Simulation summary

| crystal | space group | theory | maximum spin magnetic moment on a single atom [μ_B] | max. abs. orbital moment on a single atom [μ_B] |
|---|---|---|---|---|
| CeAg3Sb2 | P-3m1 | r2SCAN+SOC | 0.966 | 0.211 |